Simulation summary

- rhombohedral Cu₃Mg₂Sb (R-3m): MACE-MPA-0 (machine-learned potential) Hill-averaged shear modulus GH 32.76 GPa, Hill-averaged Young's modulus 86.34 GPa, elastic tensor component C11 125.0 GPa, elastic tensor component C12 49.45 GPa, elastic tensor component C13 60.85 GPa, elastic tensor component C33 119.0 GPa